Calculated properties

Si(111), with one H on each top Si atom, reaction Si-H* + AlMe3 → Si-AlMe2* + CH4 (ligand exchange on a hydrogen-ended surface), 1.15 nm² cell
functional: rev-vdW-DF2//r2SCAN+rVV10
remark: not checked against measurements
ΔE‡ relative to the adsorbed reactants: 0.95 eV
energy of the activated complex with the isolated reactants taken as zero: 0.49 eV
reverse energy barrier from the product state before desorption: 1.39 eV
overall energy barrier including desorption (largest rise from any state to a subsequent one): 0.95 eV